Simulation summary

Task: estimate the HSE06+D3(BJ)//r2SCAN+rVV10 result for Mn_4 cluster on 1L-MoTe2 (lowest form found, unreacted with the surface) (remark: the same calculation in r2SCAN+rVV10 missed its lab check; rests on an intact structure that is metastable against reacting with the surface).
Answer: average energy per atom needed to remove all atoms of the cluster from the surface to vacuum as free atoms 1.47 eV and binding energy relative to separate adsorbed clusters of 2 and 2 atoms (positive if bound) 0.73 eV

Task: estimate the r2SCAN with semicore states result for an O atom (bonded to 1 In and 2 Ga at 1.81 to 2.09 Å) in amorphous InGaZnO_x (In/Ga/Zn molar ratio 2/3/1) (defect-free, quenched sample 6) (remark: such values missed their lab check; a learned potential made the glass).
Answer: C_Q (e²qQ/h) of ¹⁷O 4.48 MHz

Q: What does r2SCAN on r2SCAN+rVV10 geometries give for the reaction Si-H + HCl → Si-Cl + H2 of one molecule with one Si-H bond in hydrogenated amorphous silicon carbonitride (SiCN:H) with 21% H (modelled as Si46N32C26H28) (mean over 3 typical bonds) (remark: barely checked against measurements; the glass is a bond-switching model; this glass's gap and easiest reactions may be those of defects; probably about 0.2 eV too low, to judge by coupled cluster on molecules; many such bonds gave no path)?
A: The TS energy (relative to the isolated molecule and bare glass) is 1.48 eV and the transition-state energy above the molecule's lowest state beside the bond is 0.85 eV.

Task: estimate the HSE06-D3(BJ)//r2SCAN+rVV10 result for the etch step *GeCl2 + HCl(g) → *GeCl2-Cl + H (on 1 O) (HCl splitting its H-Cl bond; once the site has reacted with 2 HCl) on bare (110) surface of rutile GeO2 (1.07 nm² cell) (remark: sensitive to the slab's thickness).
Answer: calculated initial thin-slab band gap including surface states 3.41 eV, position of the slab's highest filled level prior to reaction, with the vacuum level set to zero -8.64 eV, lowest unoccupied level of the slab relative to the vacuum level before reaction -5.23 eV and calculated transition-state bandgap of the thin slab with surface states 3.31 eV

Task: estimate the DFT-r2SCAN result for O_As at the B core of the 30° Shockley partial dislocation in boron arsenide (F-43m) (Burgers vector 1/6⟨112⟩, line along ⟨110⟩, glide plane (111), core structure: glide set, with its core atoms paired along the line, one defect per 13.5 Å of line) (remark: this method missed its lab check in Si).
Answer: E_b to the dislocation (q = +1, E_b > 0 attractive) 1.74 eV and E_b to the dislocation (q = -1, E_b > 0 attractive) 1.50 eV

Task: estimate the r2SCAN+rVV10//rev-vdW-DF2 result for CH3CH(CH2)CH3* dissociation to CH3C(CH2)CH3* + H* on the (110) face of Al-terminated D0₂₃ (ZrAl3-type) ZrAl3 (remark: the same calculation in rev-vdW-DF2 missed its lab check).
Answer: barrier height from the adsorbed reactant to the transition state 0.95 eV

Task: estimate the PBEsol on HSE06 geometries result for the complex formed by a lanthanum-on-zirconium substitution and a fluorine-on-oxygen substitution (La_{Zr}–F_{O}) in HZO (Pc) (polar orthorhombic phase, Hf and Zr in alternate (001) planes, charge -1, spin 1/2, on the O site with 1 Hf and 2 Zr at a mean 2.11 Å, about C1 symmetry, nucleus: F with 1 Zr at 2.17 Å, 1 Hf at 2.18 Å and 1 La at 2.45 Å, part of the defect, 2.17 Å from the atom with the most spin) (remark: this charge is never the stable one).
Answer: Voronoi atomic spin population ρ 0.018 electrons

Q: What does DFT-r2SCAN give for an O atom (neighbours Zn at 1.95 Å (which has 4 O), Zn at 1.98 Å (4 O), In at 2.13 Å (5 O), In at 2.28 Å (5 O); 2.48 Å from the defect) at an O vacancy (charge 0; the missing O was bonded to 2 In and 2 Zn; nearest metals Zn at 1.7 Å, In at 1.9 Å, In at 2.3 Å, Zn at 2.3 Å and Zn at 2.9 Å) in amorphous In-Zn oxide (In:Zn = 1:5) (remark: such values missed their lab check; a learned potential made the glass; it may ionize in a larger cell)?
A: The C_Q (e²qQ/h) of ¹⁷O is -1.80 MHz and the quadrupole asymmetry parameter η is 0.07.